Computed values

μ-Ta$_{7}$Fe$_{6}$(10$\bar{1}$1) surface, terminated by a half-occupied layer of Ta, with 2 Fe beneath and, on the other side, terminated by a half-occupied layer of Ta, with Ta and Fe beneath by r²SCAN → γ$_{avg}$ 2.98 J/m^2, mean tensile surface stress averaged over in-plane directions 2.5 N/m
Sr$_{5}$InGe$_{2}$(112) surface (I4/mcm, no. 140), terminated by 2 Sr, with Sr beneath by r²SCAN → WF 2.22 eV
Sr$_{6}$HfO$_{8}$(210) surface (Fm$\bar{3}$m, no. 225), O-terminated, with Sr$_{4}$O$_{2}$ beneath, from the bulk band edges by HSE06 → electron affinity (EA) -0.33 eV
IGZO (P2/m, no. 10), (Si$_{Ga}$ + v$_{Zn}$) complex, an ordered alloy by HSE06 (remark: shallow levels aren't counted) → most negative thermodynamically stable charge state -1 e